Within HISS, the AlScGe (100) surface [P4/nmm] (15.4 Å film) is found to have a density of states within about 0.2 eV of the Fermi level of 0.400 states/eV per atom.